Calculated properties

[r2SCAN+rVV10] InNbMoO7 (space group P21/m): net moment = 0.00 μB/atom
[revTPSS] alpha-tungsten monoboride (space group I41/amd), interstitial H atom: change of the cell's net moment with one H atom added = 0.00 μB
[r2SCAN+D4] Si3SbAs2(20-1) surface (space group C2/m): surface energy = 0.11 J/m2
[r2SCAN] RbBa11Th4Au24Zn8 (space group P6/mmm): shear modulus = 17 GPa, Young's modulus = 46 GPa
[r2SCAN+rVV10] Ag2HgSiTe2Se2 (space group C2): energy of formation = -0.19 eV/atom
[HSE06] Y6WO12 (space group R-3): computed band gap = 4.53 eV
[r2SCAN+rVV10] Ca4GeTeSeS3 (space group P4/nmm): net moment = 0.00 μB/atom
[r2SCAN] CuSc15O16(SeO3)8 (space group P1): density = 3.91 g/cm³, cohesive energy = 5.71 eV/atom
[r2SCAN+rVV10] indium sulfide(010) surface (space group Cmc21): semilocal ionisation energy = 6.79 eV, semilocal electron affinity = 5.06 eV
[an estimate of Ce³⁺'s light (r2SCAN+U ΔSCF and a learned potential's force constants, scaled to measurement)] KGdOF2 (space group Pnma): estimated energy of Ce³⁺'s 5d-4f emission = 2.40 eV
[r2SCAN+rVV10, with faces that a learned potential relaxed and DFT didn't] Sn4Sb3 (space group R-3m): formation energy of a 5 nm particle, from slabs that a learned potential relaxed and DFT didn't = 0.127 eV per atom
[HSE06] CsZnIn2As3 (space group P42/mmc): computed band gap = 0.46 eV